Computed values

amorphous indium-zinc oxide (2:1 In:Zn), nearest metal to an H on metal at interstitial H (charge -1) | r²SCAN ΔSCF (remark: not checked against measurements; a learned potential made the glass; some sites may ionize in a larger cell; some sites include a lasting rearrangement of the glass; most sites probably have a lower form) | intersite spread in the chemical shift of the Zn 2p photoelectron binding energy (1σ, restricted to the 16 sites where that atom is Zn) 0.27 eV
a-In–Ga–Zn–O with cation ratio In:Ga:Zn = 1:3:6, metal atom (of those within 4 Å) whose 1s level changes most at interstitial H (charge +1) | LAK ΔSCF on r²SCAN geometries (remark: not checked against measurements; a learned potential made the glass; some sites aren't minima in HSE06; some sites include a lasting rearrangement of the glass) | intersite spread in the chemical shift of the Zn 2p photoelectron binding energy (1σ, restricted to the 22 sites where that atom is Zn) 0.40 eV
amorphous InGaZnO4, metal atom (of those within 4 Å) whose 1s level changes most at interstitial H (charge +1) | LAK ΔSCF on r²SCAN geometries (remark: not checked against measurements; a learned potential made the glass; some sites aren't minima in HSE06; some sites include a lasting rearrangement of the glass) | intersite spread in the chemical shift of the Zn 2p photoelectron binding energy (1σ, restricted to the 27 sites where that atom is Zn) 0.33 eV